DFT results

When Pb$_{4}$Cd$_{2}$Sn$_{2}$AsTe$_{7}$ (P1) (two dopants in close proximity) is calculated with PBEsol, the shortest As–As distance is 4.141 Å. We ran r2SCAN on Ge$_{2}$Si$_{13}$As (P1) (two dopants in close proximity) and found that its shortest As–As distance is 2.822 Å.